formula & space group & theory & ion-clamped dielectric constant (r²SCAN) & experimental value \\
\hline
orthorhombic InGaN$_2$ & Pmc2$_1$, #26 & r²SCAN & 6.72 & - \\
scheelite-type zirconium germanate & - & r²SCAN & 4.53 & - \\
monoclinic NaLaMgTeO$_6$ & P2$_1$/m, #11 & r²SCAN & 3.59 & - \\
BaSnO3 & R-3 & r²SCAN & 3.75 & BaSnO3 (Pm-3m): electronic permittivity 3.3 (single crystal, 298 K, flux-grown) \\
CdZn3O4 & P3m1 & r²SCAN & 5.27 & - \\
triclinic SiAs$_4$Se$_8$ & P$\bar{1}$, #2 & r²SCAN & 6.99 & - \\
cubic La$_2$Pt$_2$O$_7$ & Fd$\bar{3}$m, #227 & r²SCAN & 6.94 & - \\
Sr3Pb2MgO8 & Pm & r²SCAN & 4.16 & - \\
tetragonal Ag$_2$MgGeSe$_4$ & I$\bar{4}$, #82 & r²SCAN & 7.11 & - \\
orthorhombic strontium scandate & Cmcm, #63 & r²SCAN & 4.21 & - \\
tetragonal Ga$_4$GeAs$_2$Se & I$\bar{4}$2m, #121 & r²SCAN & 11.79 & - \\
monoclinic hafnium tungstate & C2/c, #15 & r²SCAN & 4.31 & - \\
trigonal RbAg$_2$SbS$_4$ & P3$_2$21, #154 & r²SCAN & 5.86 & - \\
Y2ZnS4 & Pnma & r²SCAN & 5.43 & - \\
orthorhombic zinc tin nitride & Pmc2$_1$, #26 & r²SCAN & 7.68 & - \\
monoclinic La$_6$Ga$_{11}$TaO$_{28}$ & C2, #5 & r²SCAN & 3.88 & - \\